Computed values

Mg3BiSb in P3m1 was studied in r²SCAN, where its mass that the first step gives off as Mg equals 9.0 %.